{"compound": "gaseous Ta(OH)3", "system": "name: trihydroxotantalum", "method": "PBE0-D3(BJ)//ωB97X-D3(BJ)", "remark": "not checked against measurements", "VIE [eV]": 6.29, "adiabatic ionisation energy [eV]": 6.17}